Calculations on one impact of a neutral 25 eV Ne atom on amorphous SiO₂ with a free OH surface concentration of 1.4 × 10¹⁴ cm⁻² (incident along the normal, aimed at a point 0.1 Å from the highest Si atom, on a line that passes 1.28 Å from O at the top and 1.96 Å from H 0.1 Å above the top, slab at 0 K) with r2SCAN molecular dynamics (remark: the total energy wasn't well conserved; one trajectory, not a mean; a learned potential made the glass) yield a maximum O recoil energy in the slab of 4.15 eV, a maximum Si recoil energy in the slab of 4.71 eV and a maximum H recoil energy in the slab of 1.11 eV.
Calculations on one impact of a neutral 50 eV Ar atom on fluorinated (1̄11) surface of monoclinic HfO₂ with 18.3 fluorine atoms per square nanometer (incident along the normal, aimed at a point 0.1 Å from the middle of the widest gap between the top atoms, on a line that passes 1.73 Å from F 1.0 Å above the top and 1.85 Å from F 0.3 Å above the top, slab at 0 K) with r2SCAN molecular dynamics (remark: the total energy wasn't well conserved; one trajectory, not a mean) yield a maximum O recoil energy in the slab of 1.20 eV and a maximum Hf recoil energy in the slab of 16.96 eV.